First-principles data

With r2SCAN+rVV10, we obtain for Ag2S4O13 (space group No. 1) a total magnetic moment per atom of 0.00 μB per atom.